DFT results

HSE06, with the vacuum from r²SCAN predicts that the (10-14) surface plane of LaO(NO3) (R32) has an ionisation energy by HSE06 at the most stable face of 6.58 eV.
HSE06, as a correction to r²SCAN+rVV10 gives the (001) surface of NaLiAc2O2Te2 (P4/nmm) an ionisation energy by HSE06 at the most stable face of 3.80 eV and an electron affinity by HSE06 of 0.65 eV.